DFT results

| Formula | Space group | Case | Theory | Remark | Result |
|---|---|---|---|---|---|
| gaseous TiF4(py)⁺ | - | doublet, in loosely held pieces, cation of: tetrafluoro(pyridine)titanium | ωB97X-D3(BJ) | - | shortest Ti–F distance 1.728 Å; Ti–N distance 3.671 Å |
| tetragonal (P42/nmc) Hf0.5Zr0.5O2 doped with 18.8 at.% Si (cation basis) | - | stress-free, Hf13Zr13Si6O64 SQS supercell, one configuration | LDA | the same calculation in r2SCAN+rVV10 missed its lab check; the monoclinic phase is strongly distorted; the tetragonal cell is distorted, and is tetragonal only on average | energy referenced to the monoclinic P2_1/c phase -34.9 meV per formula unit |
| gas-phase formation of RhHCl2 and AlH2Cl from RhCl3 and AlH3 via ligand exchange | - | - | r2SCAN-D4//ωB97X-D3(BJ) | not checked against measurements; a ground state's spin is unsure | enthalpy of reaction at 298 K -189.0 kJ mol⁻¹ |
| gaseous WOBr2⁺ | - | doublet, cation of: dibromooxotungsten | ωB97X-D3(BJ) | - | ZPE correction 0.137 eV |
| CH2N(a) → CH2(a) + N(a) on the Si-terminated (111) face of TiSi2, Strukturbericht C54 | - | - | harmonic transition-state theory on optB88-vdW//rev-vdW-DF2 | the same calculation in rev-vdW-DF2 missed its lab check on barriers | log₁₀ of the forward rate constant kf (s⁻¹) at 200 °C 6.0; log₁₀ of the forward rate constant kf (s⁻¹) at 300 °C 7.2; log₁₀ of the forward rate constant kf (s⁻¹) at 400 °C 8.1; log₁₀(k_−1/s⁻¹), reverse step, per site with θ = 1 for each reacting adsorbate, T = 300 °C 0.4 |
| B-doped wurtzite GaN with B on 4.17% of cation sites | - | (0001) thin film under -3% biaxial strain, one quasirandom Ga46B2N48 supercell | LDA | not checked against measurements | vL along c at constant D 8.66 km/s |
| gas-phase dissociative electron attachment e⁻ + allyl → C2H3⁻ + CH2 | - | parent molecule: allyl radical | ωB97M-V//ωB97X-D3(BJ) | not checked against measurements | 0 K thermochemical limit for the reaction 4.64 eV |
| m-phase HfO2 (P21/c) with a silicon content of 6.25% of all cations | - | epitaxially strained to the (001) plane of the polar phase at -2% biaxial strain, in its own lowest-energy orientation, single Hf30Si2O64 SQS | LDA | not checked against measurements | theoretical band-gap energy (counting any defect levels) 3.64 eV |
| Sr adatom on a free-standing 1H-WS2 monolayer containing a single top-layer S vacancy | - | - | rev-vdW-DF2 on r2SCAN+rVV10 geometries | the same calculation in r2SCAN+rVV10 missed its lab check | binding energy at the most stable site, relative to the free atom (positive = bound) 3.12 eV; ETS − E_free atom for penetration through the sheet 6.80 eV; energy of the lowest-energy site referenced to the adatom on the pristine sheet -2.27 eV; energy relative to an adatom on the pristine sheet at the transition state for passing through 7.65 eV |
| loss of F⁻ from NiF3 on gas-phase electron attachment to leave neutral NiF2 | - | - | CCSD(T)//ωB97X-D3(BJ) | not checked against measurements | 0 K thermochemical limit for the reaction -1.59 eV |
| free pair of neutral iridium atoms | - | lowest electronic state found, relative to the separated-atom limit | scalar-relativistic LDA | not checked against measurements; lacks spin-orbit coupling, which matters here | potential energy of interaction with the atoms 1.1 Å apart 181.9 eV; potential energy of interaction with the atoms 1.2 Å apart 108.0 eV; potential energy of interaction with the atoms 1.3 Å apart 62.67 eV; potential energy of interaction with the atoms 1.4 Å apart 34.82 eV; potential energy of interaction with the atoms 1.5 Å apart 17.77 eV; potential energy of interaction with the atoms 1.6 Å apart 7.410 eV |
| monoclinic HfO2 | - | Ru atom occupying a Hf lattice site (Ru(Hf)), charge -1, spin 1/2, about C1 symmetry, nucleus: O with 3 Hf at 2.08 to 2.13 Å, 2.66 Å from the atom with the most spin | PBEsol on HSE06 geometries | - | ¹⁷O Fermi contact term -25.9 MHz; ¹⁷O anisotropic hfi parameter (A∥ − a)/2 -8.38 MHz; electric quadrupole interaction constant eQV_zz/h of O-17 1.02 MHz; Voronoi spin population of the atom 0.058 electrons |
| organosilica glass (SiCOH) with equimolar CH3 and Si (model composition Si22C22O33H66) | - | reaction Si-CH3 + HF → Si-F + CH4 of one molecule with one Si-CH3 bond, via the lowest-energy TS located among the bonds studied | PBE0-D3(BJ) on r2SCAN+rVV10 geometries | barely checked against measurements; the glass is a bond-switching model; probably about 0.2 eV too low, to judge by coupled cluster on molecules | ETS − E(lowest state of the molecule beside the bond) 1.88 eV |
| reaction Mo(acac)3(g) + 9 HCOOH(g) → Mo(s) + 24 CO(g) + 39/2 H2(g) | - | acac: acetylacetonate | RPBE//rev-vdW-DF2 | this method missed its lab check, putting depositions too far uphill | ΔE_rxn (electronic) 27.70 eV; Gibbs free energy of reaction at 200 °C and 1 bar partial pressure of each gas 0.07 eV; Gibbs free energy of reaction at 300 °C and 1 bar partial pressure of each gas -4.60 eV; Gibbs free energy of reaction at 400 °C and 1 bar partial pressure of each gas -9.28 eV |
| otherwise hydrogen-terminated Si(001) 2x1 surface with non-rebonded SB-type steps | - | reaction Si2H6(g) → SiH3* + SiH3* (dissociative adsorption) at two neighbouring atoms of a step's edge (bare Si and bare Si), 4.73 nm² supercell | r2SCAN+rVV10 | - | minimum length of the two newly formed Si-Si bonds in the product state 2.35 Å; larger of the two new Si–Si bond distances in the product structure 2.35 Å |
| C diffusion along the Rh(111)/N-terminated TiN(111) coincidence interface | - | 16:13 surface unit cells, twist angle 13.9°, in-plane strain in TiN of -0.4% and -0.4% | PBEsol | the same calculation in r2SCAN missed its lab check; an idealized interface | Q ∥ [-101] (incl. any defect formation) 1.37 eV; Q ∥ [1-21] (incl. any defect formation) 1.37 eV; activation energy difference relative to bulk diffusion, along the easiest direction -0.45 eV; lowest grain-boundary diffusion activation energy relative to bulk, including the segregation energy -0.54 eV |
| clean Ru(0001) | - | reaction Hf(OtBu)4 → Hf(OtBu)3* + OtBu* (Hf(OtBu)4 = tetrakis(tert-butoxo)hafnium) at a full inhibitor layer of butylphosphonic acid (bound by BuPO3H2 → PC4H10O3* + ½ H2; 5.7 per nm²), less one molecule per cell,, 1.57 nm² supercell, gas pressure 10 Pa | transition-state theory on rev-vdW-DF2//r2SCAN+rVV10 | not checked against measurements; a surface atom is drawn up, over an unknown barrier; from a constrained structure, not a true saddle; the final products' energy is unknown; the reference layer relaxed to a lower form; with estimated vibrations | log10 of the net turnover frequency in s⁻¹ at 150 °C, neglecting competing reactions -94.0; log10 of the net turnover frequency in s⁻¹ at 250 °C, neglecting competing reactions -77.1; log10 of the net turnover frequency in s⁻¹ at 350 °C, neglecting competing reactions -65.5 |
| PrScO3 perovskite | - | space group Pnma, zero stress, pseudocubic axes with a ≤ b ≤ c | r2SCAN+rVV10 | this method missed its lab check | wavenumber of the soft transverse optical phonon polarised along a 157 cm-1; soft-mode frequency (E ∥ b) 173 cm-1; c-axis soft-mode frequency 173 cm-1; soft-mode fraction of the ionic dielectric constant along a 0.52; soft-mode fraction of the ionic dielectric constant along b 0.28; relative weight of the soft mode in the phonon part of the permittivity (E ∥ c) 0.28 |
| Mg-doped tetragonal (P42/nmc) ZrO2 with Mg on 3.12% of cation sites and compensating vacancies on 1.56% of O sites | - | epitaxially strained to the (001) plane of the polar phase at 0% biaxial strain, in its own lowest-energy orientation, single Zr31MgO63 SQS | r2SCAN+rVV10 | - | mean Z* of Mg 2.31 e; mean Z* of Zr 5.39 e; mean Z* of O -2.69 e |
| adsorbed HfCl4 on an isolated S-deficient MoS2 monolayer, one out of every 16 upper-face S atoms being absent | - | molecular adsorption, coverage 0.72 nm⁻² | RPA@PBEsol//r2SCAN+rVV10 | not checked against measurements | E_ads (negative for stable adsorption) -0.47 eV |
| polar orthorhombic (Pca21) Hf0.5Zr0.5O2 with Ce on 6.25% of the cation sites | - | (111)-oriented film at -2% biaxial strain, single Hf15Zr15Ce2O64 special quasirandom structure, lowest unconstrained polarization-switching path found for 32 formula units | PBEsol | not checked against measurements | ΔEsw (switching barrier) 23.4 meV per formula unit |
| Lu2NiSn6 | No. 65 | geometry optimized at the r²SCAN level, axis convention a < c < b | HSE06 | - | resistivity–mean free path product for transport along a, constant-λ approximation 13.2 ×10⁻¹⁶ Ω m²; ρλ along the b axis at constant λ 40.5 ×10⁻¹⁶ Ω m²; c-axis ρ₀λ figure of merit in the constant-mean-free-path approximation 16.7 ×10⁻¹⁶ Ω m²; product of bulk resistivity and electron mean free path ρ0λ (constant λ, conductivity averaged over directions) 18.7 ×10⁻¹⁶ Ω m² |
| amorphous Ta2O5 | - | reaction Ta-O + H2O → Ta-OH + H-O of one molecule with one Ta-O bond, at one 2.05 Å bond picked as typical, with the attacked Ta bonded to 6 O, and the leaving O to 3 Ta at angles of 108° and 124° to the bond | r2SCAN+rVV10 | this method missed its lab check on reaction energies; a learned potential made the glass; other bonds change too; the search is unsure in glasses with a metal; the attacked bond doesn't fully break | Gibbs free energy of reaction at 25 °C with each gas at 1 bar 0.48 eV; Gibbs free energy of reaction at 400 °C with each gas at 1 bar 1.16 eV; Gibbs free energy of reaction at 900 °C with each gas at 1 bar 2.05 eV |
| amorphous In-Ga-O with In:Ga = 3:1 | - | O atom (bonded to 2 In and 1 Ga; 3.54 Å from the defect) at an O vacancy (charge +2; the missing O was bonded to 4 In; nearest metals In at 2.0 Å, In at 2.2 Å, In at 2.3 Å, In at 3.0 Å and Ga at 3.2 Å) | r2SCAN | such values missed their lab check; a learned potential made the glass | ¹⁷O quadrupolar coupling constant C_Q 4.91 MHz; quadrupolar asymmetry 0.64 |
| slab model of the orthorhombic Pca21 ZrO2 (101) surface (free-standing, 8 cation layers) | - | polar c direction, ε∥ = +1.5% (biaxial), each 38 Å² cell carrying 1 extra OH⁻ on its positive surface and 1 extra H⁺ on its negative surface | HSE06 on r2SCAN+rVV10 geometries | not checked against measurements; sensitive to the arrangement of H; the k-mesh can miss a band edge | ionization energy at the positive polar face 7.71 eV; IP on the negative side of the polarization 6.04 eV; E_vac − E_CBM at the positive polar face 3.28 eV; electron affinity (EA) on the face with negative polarisation charge 1.61 eV; theoretical band-gap energy (counting any surface states) 4.43 eV |
| the gas-phase ion-pair formation e⁻ + GeMe2I2 → GeMeI2⁻ + CH3⁺ + e⁻ | - | - | PBE0-D3(BJ)//ωB97X-D3(BJ) | not checked against measurements | 0 K thermochemical limit for the reaction 10.11 eV |
| Se diffusion along the Σ5 (310)[001] symmetric tilt grain boundary in fcc Ag | - | - | r2SCAN | this method missed its lab check | Q ∥ [1-30] (incl. any defect formation) 0.83 eV |
| amorphous In-Ga-Zn oxide (In:Ga:Zn = 1:3:2) | - | O atom (bonded to 2 Ga and 1 Zn; 3.70 Å from the defect) at interstitial H (charge +1; as a hydroxyl; nearest metals Zn at 2.5 Å, In at 2.5 Å, Ga at 2.5 Å, Zn at 2.6 Å and In at 2.7 Å) | r2SCAN | such values missed their lab check; a learned potential made the glass | ¹⁷O quadrupolar coupling constant C_Q 5.27 MHz; quadrupolar asymmetry 0.47 |
| Si2N2O | No. 36 | pair made of a H interstitial defect and an Al atom occupying a Si lattice site (H(i)–Al(Si)), charge -1, spin 1/2, about C1 symmetry, nucleus: N with 3 Si at 1.71 to 1.74 Å, 2.55 Å from the atom with the most spin | HSE06 | this charge is never the stable one | ¹⁴N isotropic hyperfine coupling constant 6.19 MHz; ¹⁴N dipolar HFCC A_dip (A∥ = A_iso + 2A_dip) 1.93 MHz; e²Qq/h (¹⁴N) -2.17 MHz; η_EFG 0.11; Voronoi spin population of the atom 0.031 electrons; integrated s spin density inside the atomic PAW sphere 0.002 electrons |
| gas-phase reaction CH3CCCCH → CH2CCCCH + H | - | - | ωB97M-V//PBE0-D3(BJ) | - | reaction enthalpy at 298 K 367.3 kJ mol⁻¹ |
| an adatom of Cr on free-standing monolayer 2H-WS2 | - | - | rev-vdW-DF2 | not checked against measurements | ΔHf(q = 0) vs bcc Cr 3.25 eV |
| O vacancy near the amorphous Al2O3/amorphous In3GaZn2O8 interface | - | at a depth of 2.1 Å in amorphous Al2O3 from interface 2, 2-fold coordinated by Al, EF = E_VBM of a-In3GaZn2O8, relative to molecular O2 | HISS | one site in one model; not converged with the cell's size; a lower structure may be missing; not checked against measurements | formation energy (q = +2) -1.58 eV |